| crystal | space group | case | functional | remark | result |
|---|---|---|---|---|---|
| Be$_2$PN$_3$ | Cmc2$_1$, #36 | uniaxial strain ε = +0.75% along [001] | r2SCAN | - | E$_{strained}$ − E$_{unstrained}$ 0.773 meV atom⁻¹; applied uniaxial stress (σ > 0 for tension) 4.213 GPa |
| Ca$_4$CuZn | P4/mmm, #123 | - | SG4 | - | atomic volume 28.6 Å³ per atom |
| Mg$_2$Sc$_3$TiC$_2$Sn$_2$ | Fmmm, #69 | - | PBEsol+DMFT | - | largest lasting magnetic moment of any d shell in the paramagnetic regime 0.291 μ_B; instantaneous d-shell moment (maximum over sites) 1.602 μ_B; effective mass enhancement 1.172 |
| L12 Ni$_3$In | - | uniaxial strain ε = -1.2% along [001] | HSE06 | - | mean density of states in a window of roughly ±0.2 eV centred on E$_F$ 0.321 states/eV per atom; spin polarization near the Fermi level -3.60 %; largest local spin magnetic moment μ$_{spin}$ 0.594 μ_B; E$_{strained}$ − E$_{unstrained}$ 0.540 meV atom⁻¹; applied uniaxial stress (σ > 0 for tension) -0.917 GPa |
| InGaNAs | R3m, #160 | - | MACE-MPA-0 (machine-learned potential) | without LO-TO splitting | highest Γ-point phonon frequency 472 1/cm |
| Y$_4$SbS$_3$ | I4/mmm, #139 | - | PBEsol | - | Hill shear modulus 44.51 GPa; E$_{Hill}$ 114.3 GPa; second-order elastic constant C$_{11}$ 214.9 GPa; second-order elastic constant C$_{12}$ 22.11 GPa; second-order elastic constant C$_{13}$ 22.84 GPa; second-order elastic constant C$_{33}$ 230.3 GPa |
| AuNiIn | F$\bar{4}$3m, #216 | - | PET-OMat-S (machine-learned potential) | - | formation energy from the elements 0.10 eV per atom |
| RbYO$_2$ | R$\bar{3}$m, #166 | same cell size and shape as RbLaO$_2$ | HSE06@PBE | - | theoretical direct band gap 4.646 eV |
| W$_2$RuPt | Cmmm, #65 | - | r2SCAN | - | mean density of states in a window of roughly ±0.2 eV centred on E$_F$ 0.525 states/eV per atom; average v$_F$ 5.803 10⁵ m/s; ħω_p (directional average) 6.578 eV; direction-averaged ρλ 8.697 10⁻¹⁶ Ω m² |
| ScGaAlN3 | Imm2 | -2% biaxial strain in the (001) plane | LDA | - | theoretical energy gap 1.29 eV |
| ordered InP$_{0.2}$Sb$_{0.8}$ | I$\bar{4}$, #82 | - | SevenNet-0 (machine-learned potential) | - | bulk elastic modulus 38 GPa |
| Na$_2$Ag$_2$ThS$_4$ | C2/m, #12 | - | PET-OMat-S (machine-learned potential) | without LO-TO splitting | highest Γ-point phonon frequency 279 1/cm |
| TiCu$_2$Ga | P4/mmm, #123 | - | PBEsol | - | atomic volume 13.4 Å³ per atom |
| La$_3$YS$_6$ | P3m1, #156 | (11$\bar{2}$0)-plane biaxial strain: -1.5% | HSE06 | - | theoretical energy gap 2.98 eV |
| ordered Ga$_{0.5}$Al$_{0.5}$As$_{0.5}$Sb$_{0.5}$ | Pmm2, #25 | (001)-plane biaxial strain: -2.4% | PBEsol | - | atomic volume 25.1 Å³ per atom |
| ordered CuIn$_{0.5}$Al$_{0.5}$S$_2$ | I$\bar{4}$2m, #121 | uniaxial strain ε = -4.5% along [001] | HISS | - | atomic volume 19.5 Å³ per atom |
| Zr$_2$VIn$_3$ | R$\bar{3}$m, #166 | same cell size and shape as Zr$_2$VAl$_3$ | AM05 | - | theoretical energy gap 0.00 eV |
| KNaTa2O6 | Fm-3m | - | MACE-MPA-0+D3(BJ) (machine-learned potential) | - | Hill shear modulus 110.7 GPa; E$_{Hill}$ 277.2 GPa; second-order elastic constant C$_{11}$ 409.0 GPa; second-order elastic constant C$_{12}$ 75.64 GPa; second-order elastic constant C$_{44}$ 83.63 GPa; Poisson's ratio (Hill) 0.253 |
| Li$_2$AlBSe$_4$ | I$\bar{4}$, #82 | - | PET-MAD-S 1.6 (machine-learned potential) | - | atomic volume 20.6 Å³ per atom |
| CsCl-type ScRu | - | - | PET-OMAD-S (machine-learned potential) | - | θ$_D$ from the mean sound velocity 336.4 K |
| ordered PtSe$_{1.2}$Te$_{0.8}$ | P3m1, #156 | uniaxial strain ε = +2.25% along [11$\bar{2}$0] | vdW-DF3-opt2 | - | theoretical energy gap 0.00 eV |
| Zr$_3$Ti$_3$Sn$_2$P | P$\bar{6}$2m, #189 | - | HSE06 | - | mean density of states in a window of roughly ±0.2 eV centred on E$_F$ 0.243 states/eV per atom |
| AgGa$_3$As$_2$Te$_2$ | P$\bar{4}$m2, #115 | - | PET-OMat-S (machine-learned potential) | - | formation energy from the elements -0.28 eV per atom |
| IrNiCuAl$_3$ | P4mm, #99 | - | PET-OMat-S (machine-learned potential) | - | atomic volume 13.0 Å³ per atom |